First-principles data

| compound | space group | system | theory | result |
|---|---|---|---|---|
| MnNi$_{2}$GeO$_{6}$ | R3, #146 | - | r²SCAN+U | maximum magnetic moment on an individual atom 2.56 Bohr magnetons; saturation magnetization 0.12 T; energetic preference for ferromagnetism over the lowest-lying alternative ordering -42 meV per magnetic atom |
| K$_{2}$Rb$_{2}$I | P$\bar{3}$m1, #164 | - | r²SCAN+rVV10 | mean atomic volume 69.1 Å3/atom |
| PtZnTeO$_{6}$ | P312, #149 | - | HSE06 with spin-orbit coupling | HSE06 spin splitting at the conduction band minimum 0.000 meV; bandgap calculated using HSE06 with SOC 3.23 eV; VBM spin splitting (HSE06) 7 meV; CBM Rashba splitting coefficient calculated with HSE06 0.01 eV Å; difference between the minimum direct gap and the fundamental gap (HSE06+SOC) 0.45 eV; valence-band-edge valley splitting calculated with HSE06 7 meV |
| Rb2Ge2O5 | R32 | - | r2SCAN meta-GGA | D$_{calc}$ 3.75 g/cc; energy above the lowest-energy combination of other phases 10 meV atom⁻¹; energy of cohesion 4.50 eV atom⁻¹ |
| AlFeLiSi | F$\bar{4}$3m, #216 | no spin | r2SCAN meta-GGA | D$_{calc}$ 4.27 g/cc; energy of cohesion 3.72 eV atom⁻¹; Fermi-level density of states 0.854 per eV per atom |
| TlNaO$_{2}$ | R$\bar{3}$m, #166 | - | a calculation of effective masses (r²SCAN on HSE06's structure, without spin-orbit coupling) | hole effective mass in the lightest direction 1.98 m0; largest principal effective mass of holes 9.82 m0; VB1–VB2 splitting at the VBM 0.00 eV; smallest vertical gap to the next band up among states near the conduction band edge 4.65 eV; smallest energy separation to the next band among states near the valence band maximum 0.00 eV |
| Sb(SO4)F | P21/m | - | r²SCAN+rVV10 | quadrupole coupling eQV_zz of ¹²¹Sb 17.29 mm/s |
| Cs$_{2}$HBr$_{3}$Cl$_{2}$ | R$\bar{3}$m, #166 | - | r2SCAN meta-GGA | ΔH$_{f}$ -1.23 eV atom⁻¹ |